Simulation summary

1. ordered Mg0.2Zn0.8O(100) surface in C2/m, slab thickness = 17.4 Å: PBEsol work function φ 4.9 eV